Simulation summary

[PET-OMat-S (machine-learned potential)] Ru2Nb (space group P63/mmc, #194): volume = 15 Å³/atom
[MN12-L] ordered HfSi0.5Ge0.5 (space group Amm2, #38), on the lattice of Ti2SiGe: density of states within about 0.2 eV of the Fermi level = 0.212 states/eV per atom